DFT results

Crystal	Symmetry	System	Theory	Remark	Result	lab value
rock-salt ZrN	Fm-3m	-	PW91	-	density of states N(E) averaged over approximately E_F ± 0.2 eV 0.332 states/eV per atom; average electron speed at the Fermi level 10.21 10⁵ m/s	-
Pt2Si3	P6_3/mmc	-	rSCAN	-	density of states N(E) averaged over approximately E_F ± 0.2 eV 0.251 states/eV per atom	-
1T-TiSe2	-	two-dimensional structure, number of layers: 1	r²SCAN+D3(BJ)	-	density of states N(E) averaged over approximately E_F ± 0.2 eV 0.268 states/eV per atom	-
Heusler Co2MnGa	Fm-3m	-	PBEsol	-	density of states N(E) averaged over approximately E_F ± 0.2 eV 0.557 states/eV per atom; average electron speed at the Fermi level 1.899 10⁵ m/s; spin polarization ratio near the Fermi energy 75.42 %; highest spin magnetic moment among all atomic sites 2.575 μ_B	ordered moment = 3 μB (L21, for Mn)
In	R-3m	(0001) surface, thickness t = 22.7 Å	PBE	-	density of states N(E) averaged over approximately E_F ± 0.2 eV 0.511 states/eV per atom	-
WMoGe2Si2	-	film with its surfaces parallel to the (100) planes, thickness: approx. 8 Å, indexing: ordered cell, substitution: Hf for outermost Ge	PBE	-	density of states N(E) averaged over approximately E_F ± 0.2 eV 0.678 states/eV per atom	-
TiMo2	Fmmm	(010) surface, thickness t = 4.6 Å	PBE	-	density of states N(E) averaged over approximately E_F ± 0.2 eV 1.558 states/eV per atom	-
bcc Sr	-	-	PBEsol	-	density of states N(E) averaged over approximately E_F ± 0.2 eV 1.116 states/eV per atom; average electron speed at the Fermi level 2.903 10⁵ m/s	-
NiAs-type VP	-	(10-10) surface, thickness t = 10.9 Å	PBE	-	density of states N(E) averaged over approximately E_F ± 0.2 eV 0.929 states/eV per atom	-
MoRe	R-3m	(10-10) surface, thickness t = 5.6 Å	PBE	-	density of states N(E) averaged over approximately E_F ± 0.2 eV 1.288 states/eV per atom	-
PdAu2	I4/mmm	(001) surface, thickness t = 17.8 Å	PBE	-	density of states N(E) averaged over approximately E_F ± 0.2 eV 0.437 states/eV per atom	-
γ-PtBi2	-	-	PBE	-	density of states N(E) averaged over approximately E_F ± 0.2 eV 0.404 states/eV per atom	-
rock-salt InAs	Fm-3m	(001) surface, thickness t = 8.5 Å	PBEsol	-	density of states N(E) averaged over approximately E_F ± 0.2 eV 0.593 states/eV per atom	-
RuZnB4	Pmm2	-	PBE	-	density of states N(E) averaged over approximately E_F ± 0.2 eV 0.386 states/eV per atom	-
Ga2CO	P3m1	(11-20) surface, thickness t = 6.7 Å	BLYP	doubtful	density of states N(E) averaged over approximately E_F ± 0.2 eV 0.088 states/eV per atom	-
L21 FeCo2Si	-	(110) surface, thickness t = 3.9 Å	PBE	-	density of states N(E) averaged over approximately E_F ± 0.2 eV 0.800 states/eV per atom; spin polarization ratio near the Fermi energy -31.29 %; highest spin magnetic moment among all atomic sites 2.890 μ_B	-
Fe3Co2Al	P4/mmm	(110) surface, thickness t = 3.9 Å	PBEsol	-	density of states N(E) averaged over approximately E_F ± 0.2 eV 0.842 states/eV per atom; spin polarization ratio near the Fermi energy -43.31 %; highest spin magnetic moment among all atomic sites 2.794 μ_B	-
YNi	-	film with its surfaces parallel to the (001) planes, thickness: approx. 11 Å	PBE	-	density of states N(E) averaged over approximately E_F ± 0.2 eV 0.638 states/eV per atom	-
NiCu	P-6m2	-	PBE	doubtful	density of states N(E) averaged over approximately E_F ± 0.2 eV 0.823 states/eV per atom	-
PtTe	P63/mmc	(10-10) surface, 7.3 Å film	PBEsol	-	density of states N(E) averaged over approximately E_F ± 0.2 eV 0.521 states/eV per atom	-
MoPt2-type VNi2	-	-	PBEsol	-	density of states N(E) averaged over approximately E_F ± 0.2 eV 0.855 states/eV per atom; average electron speed at the Fermi level 3.478 10⁵ m/s	-
CoFe	Cmme	-	WC	-	density of states N(E) averaged over approximately E_F ± 0.2 eV 1.048 states/eV per atom; average electron speed at the Fermi level 2.813 10⁵ m/s; spin polarization ratio near the Fermi energy -63.88 %; highest spin magnetic moment among all atomic sites 2.503 μ_B	Fe0.5Co0.5 (B2, Pm-3m): ordered moment = 3 μB (for Fe, ordered alloy, approximate value, polarised neutron diffraction)
PtCu6	C2/m	(100) surface, thickness t = 12.9 Å	PBE	-	density of states N(E) averaged over approximately E_F ± 0.2 eV 0.368 states/eV per atom	-
FeMoSi2	-	film with its surfaces parallel to the (001) planes, approximately 9 Å thick, indexed in the unit cell of the ordered structure	PBE	-	density of states N(E) averaged over approximately E_F ± 0.2 eV 0.898 states/eV per atom; spin polarization ratio near the Fermi energy -14.25 %; highest spin magnetic moment among all atomic sites 1.472 μ_B	-